Calculated properties

[rVV10] C8H18N2O4 [C2/m] (remark: doubtful): harmonic average of the effective mass of holes over crystal directions = 3.787 m_e
[DFT-LDA] MoSeTe [P6_3mc]: computed bandgap energy = 0.64 eV
[RS-DDH] Cs2TlPO4 [Imm2]: computed smallest direct gap = 6.044 eV, median energy of optical transitions = 12.95 eV
[DFT (PBEsol)] CuAu2AgIn2 [R3m]: density of electronic states g(E) within roughly 0.2 eV on either side of the Fermi level = 0.386 states/eV per atom
[DFT (PBEsol)] InGeP [P3m1], +1.5% biaxial strain parallel to (0001) (remark: doubtful: the gap is so narrow that the bands may be crossed or inverted): computed bandgap energy = 0.02 eV
[N12] Bi3CuSiSe7 [P6_3]: computed smallest direct gap = 1.167 eV
[DFT (r2SCAN)] Al4B3P3As4 [R3m], +1.5% uniaxial strain along [0001], other dimensions held: mean distance to the closest neighbouring atom = 2.208 Å, shortest P–neighbor distance in the first coordination shell = 2.209 Å, maximum distance from P to its first-shell neighbors = 2.397 Å
[PBEsol+DMFT] RuCo2GeSi2 [Amm2], under uniaxial strain of +1% in the [001] direction: largest persistent d-electron local moment in the paramagnet = 0.320 μ_B, maximum short-time (τ = 0) d-shell moment = 1.398 μ_B, quasiparticle mass renormalisation = 1.448